1. Pd3Cu19Ag2Au12 [C2/m]: r²SCAN shear modulus 43 GPa, Young modulus 119 GPa
2. W4TeS7 [R3m]: r2SCAN+D4 heat of formation -0.80 eV per atom
3. Cs2HfI4Br2 [P4_2/mnm], (101)-oriented surface: r2SCAN+rVV10 (remark: about 0.4 eV more on a face of like energy) electron affinity Eea calculated with a semilocal XC functional 3.23 eV, semilocal ionisation potential IP = E_vac − EV 5.90 eV
4. tin sesquioxide (Sn2O3) [R-3], (0001)-oriented surface: r2SCAN+rVV10 specific surface energy 0.13 J m⁻²
5. chalcopyrite CaGeN2: HSE theoretical VBM–CBM gap 4.09 eV
6. ScV3O9 [C2/m]: r2SCAN+U shear modulus 43 GPa, Young modulus 107 GPa
7. D03 Fe3Ge: r²SCAN heat of formation -0.01 eV per atom
8. HgW2Se2S2 [Pm]: HSE theoretical VBM–CBM gap 0.58 eV
9. indium(III) phosphate (InPO4) [Imma]: r²SCAN theoretical VBM–CBM gap 3.92 eV [observed: InPO4 (orthorhombic, Cmcm): band gap 4.5 eV]
10. CsAgIn2O4 [P-3m1]: r2SCANh magnetic moment 0.00 μ_B/atom
11. potassium tin tribromide (KSnBr3) [Pnma]: HSE theoretical Eg (direct) 1.85 eV, theoretical band gap including spin-orbit coupling 1.65 eV, density ρ 3.66 g cm⁻³, energy relative to competing phases -2 meV/atom
12. Ni5FeO6 [C2/m]: r2SCAN+U (remark: the magnetic order is undecided) maximum local magnetic moment 3.40 μ_B, spontaneous magnetization 0.00 T, min(E_non-FM) − EFM -100 meV per magnetic atom